First-principles data

formula	system	theory	remark	result
amorphous gallium zinc oxide (2:1 Ga:Zn) with one O replaced by Cl	on the oxygen site formerly bound to gallium at 1.94 and 2.13 Å and to zinc at 1.97 and 1.98 Å	HISS	a learned potential made the glass; not checked against measurements; one site in one model	energy change on filling the oxygen vacancy from ½Cl₂ (charge 0 before and +1 after, Fermi level at the conduction band edge, negative if favourable) -1.66 eV; energy change on filling the oxygen vacancy from ½Cl₂ (charge +2 before and +1 after, Fermi level at the conduction band edge, negative if favourable) -3.03 eV
one N atom replacing one O atom in amorphous In-Ga-Zn oxide (In:Ga:Zn atomic ratio 1:4:1)	Ga–O bond distances of 1.85, 1.91 and 2.01 Å at this oxygen site before the defect is introduced	r²SCAN	a learned potential made the glass; not checked against measurements, and a related check on crystals missed; one site in one model; includes a lasting rearrangement of the glass	energy change on filling the oxygen vacancy from ½N₂ (charge 0 before and -1 after, Fermi level at the conduction band edge, negative if favourable) -0.40 eV; energy change on filling the oxygen vacancy from ½N₂ (charge +2 before and -1 after, Fermi level at the conduction band edge, negative if favourable) -0.07 eV
single F-for-O substitution in a low-density model of amorphous InGaZnO₄ at 5.24 g/cm³	at an O site with original Zn–O bonds of 1.99 and 2.00 Å and In–O bonds of 2.05 and 2.16 Å	HSE06	a learned potential made the glass; not checked against measurements; one site in one model; includes a lasting rearrangement of the glass	energy change on filling the oxygen vacancy from ½F₂ (charge 0 before and +1 after, Fermi level at the conduction band edge, negative if favourable) -4.35 eV; energy change on filling the oxygen vacancy from ½F₂ (charge +2 before and +1 after, Fermi level at the conduction band edge, negative if favourable) -4.80 eV